Calculations on a single Ru adatom on Cu(100) with Co in a quarter of its top layer with PBEsol (remark: the added element's arrangement is assumed) yield a shortest distance to an Cu atom at the transition state of the lowest-barrier hop of 2.26 Å, a Δz from the clean surface's topmost atom, at the saddle point of the hop with the lowest activation energy of 1.53 Å, a net atomic charge from Bader analysis at the saddle of the easiest hop of -0.07 e and an unsigned Hirshfeld spin moment of the adatom in the transition state for the easiest hop of 1.99 μ_B.